Computed values

## Zr-substituted BaZrO3 perovskite (1 Zr replacing Ba, 1 Ba vacancy, 8-f.u. cell), lowest arrangement found, stress-free, space group Pmm2, pseudocubic axes a ≤ b ≤ c
PBEsol on r2SCAN+rVV10 geometries results
remark: not checked against measurements
mean Born effective charge of Ba along a: 2.61 e
mean Born effective charge of Ba along b: 2.75 e
mean Born effective charge of Ba along c: 2.78 e
mean Born effective charge of Zr along a: 6.18 e
mean Born effective charge of Zr along b: 5.83 e
mean Born effective charge of Zr along c: 5.23 e

## perovskite BaZrO3 with 2 Ta substituting for Zr and 1 Ba vacancy per 8 formula units, lowest arrangement found, stress-free, space group R-3m, pseudocubic axes a ≤ b ≤ c
PBEsol on r2SCAN+rVV10 geometries results
remark: not checked against measurements
mean Born effective charge of Ba along a: 2.73 e
mean Born effective charge of Ba along b: 2.73 e
mean Born effective charge of Ba along c: 2.73 e
mean Born effective charge of Zr along a: 6.31 e
mean Born effective charge of Zr along b: 6.31 e
mean Born effective charge of Zr along c: 6.31 e